DFT results

[PBEsol] Cu₃Te₆BrCl₂ (P1): average volume per atom = 25.3 Å³/atom
[AK13] CrGaB₂O₆ (R3̄), uniaxial strain ε = +1.5% along [0001] (remark: doubtful): hole conductivity effective mass (directional harmonic mean) = 3.467 m₀
[MACE-MPA-0 (machine-learned potential)] Hf₂Al₂C₃ (C2/m) (remark: without LO-TO splitting): maximum zone-center phonon frequency (no LO-TO splitting) = 691 cm⁻¹
[RPA@PBEsol] Cr3Ge (P63/mmc) (remark: doubtful: it includes the strain energy of another functional's geometry): formation enthalpy = 0.02 eV per atom
[MACE-MPA-0 (machine-learned potential)] Al3BN3Sb (Amm2): formation enthalpy = -0.57 eV per atom
[MS-B86bl] ZrSnSi₂O₈ (I4̄), +1.5% (001) biaxial strain: average electron effective mass = 0.46 m₀
[MACE-MPA-0 (machine-learned potential)] CuAgSb₂N₄ (I4̄): arithmetic mean of the Voigt and Reuss shear moduli = 14.01 GPa, VRH Young's modulus = 40.22 GPa, C11 = 120.0 GPa, C12 = 104.8 GPa, C13 = 93.64 GPa, C33 = 116.0 GPa
[BLYP] ZrIrCo₄ (F4̄3m), uniaxial strain ε = +1.5% along [001]: magnetic moment = 1.00 μB/atom